Calculated properties

1. amorphous SiO2 with 2.1 OSiMe3 and 2.1 OH per nm², surface Si atom (bonded to O and 2 C, and to O of the adsorbate; 1.2 Å below the adsorbate-free surface's top heavy atom) beside reacted HCOOH (turned into C2H5O2 (with CH3 from the slab, on Si)), coverage 0.69 per nm²: r2SCAN on r2SCAN+rVV10 geometries (remark: one small patch, and a learned potential made the glass; the surface is metastable, as it has a lower form; other products may be lower) Bader charge of Si (ground state) 3.01 e, Bader charge of Si (with the core hole, counting its charge) 2.61 e
2. bare Si(100) in the p(2×2) buckled-dimer reconstruction, surface Si atom (bonded to 3 Si, and to O of the adsorbate; 0.3 Å below the adsorbate-free surface's top heavy atom) beside the adsorbed product of the step MoO2Cl2 → MoO2Cl* + Cl*, coverage 0.85 per nm²: r2SCAN on r2SCAN+rVV10 geometries (remark: the product may have lower forms; less sure, as electrons probably drifted into a level that the hole pulls down) Bader charge of Si (with the core hole, counting its charge) -0.24 e
3. beta-N4Si3, C_N–C_Si, charge +1, on the N site with 3 Si at 1.73 Å: r²SCAN Bader charge of Si (one atom 2.6 Å from the defect's centre) 3.06 e, Bader charge of N (one atom 3.0 Å from the defect's centre) -2.32 e, Bader charge of Si (mean over 2 atoms 3.2 Å from the defect's centre) 3.07 e, Bader charge of N (one atom 3.2 Å from the defect's centre) -2.31 e, Bader charge of Si (one atom 3.4 Å from the defect's centre) 3.08 e, Bader charge of N (one atom 3.5 Å from the defect's centre) -2.31 e
4. 4H-CSi, Al_Si, 4H polytype, charge -1, on the Si site with 4 C at 1.89 to 1.90 Å, atom: Si with 4 C at 1.85 to 1.90 Å, 3.1 Å from the defect: r²SCAN Bader charge of Si (ground state) 2.73 e, change in the Bader charge of Si (from the perfect crystal) 0.00 e
5. pristine NiSi(010) in the Pnma setting with b as the smallest lattice parameter, surface Si atom (bonded to 4 Ni and Si, and to O of the adsorbate; 0.1 Å above the adsorbate-free surface's top heavy atom) beside adsorbed atomic O, coverage 0.89 per nm²: r2SCAN on r2SCAN+rVV10 geometries (remark: the thin slab distorts; the surface is metastable, as it has a lower form; a bond of the surface opens) Bader charge of Si (ground state) 1.09 e, Bader charge of Si (with the core hole, counting its charge) 0.40 e
6. clean α-Al2O3(0001) surface, Si atom (bonded to 3 O of the surface) of reacted SiF2 (split into Si (on O) and 2 × F (on Al)), coverage 0.73 per nm²: r2SCAN on r2SCAN+rVV10 geometries (remark: other products may be lower) Bader charge of Si (ground state) 1.70 e, Bader charge of Si (with the core hole, counting its charge) 1.98 e, adsorbate's gain of Bader electrons with the core hole (which overstates the charge transfer) 0.66
7. adsorbate-free (111) surface of CoSi2 with Si/Co/Si as its top three atomic layers, Si atom (in C4H12NSi; bonded to 2 H and N, and to Co of the surface) of reacted SiH3(NEt2) (split into C4H12NSi (on Co and Si) and H (on Co and Si)), coverage 0.91 per nm²: r2SCAN on r2SCAN+rVV10 geometries (remark: other products may be lower) Bader charge of Si (ground state) 2.01 e, Bader charge of Si (with the core hole, counting its charge) 1.19 e, adsorbate's gain of Bader electrons with the core hole (which overstates the charge transfer) 0.99
8. bare RuAl(110), Si atom (bonded to O and 3 C) of intact adsorbed SiMe3(OMe), coverage 1.00 per nm²: r2SCAN on r2SCAN+rVV10 geometries (remark: at best metastable, as a reacted form is lower; the hole is probably overscreened in this small cell) Bader charge of Si (with the core hole, counting its charge) 2.18 e, adsorbate's gain of Bader electrons with the core hole (which overstates the charge transfer) 0.37
9. AlN (F-43m), Si on Al's site at the intrinsic stacking fault on (111), charge +1: r2SCAN (VASP) Bader charge of Si (on the site nearest the fault plane) 3.0 e, shortest Si-N distance (on the site nearest the fault plane) 1.769 Å, displacement of Si off its site (on the site nearest the fault plane) 0.00 Å, Bader charge of Si (far from the fault) 3.0 e, shortest Si-N distance (far from the fault) 1.779 Å, displacement of Si off its site (far from the fault) 0.00 Å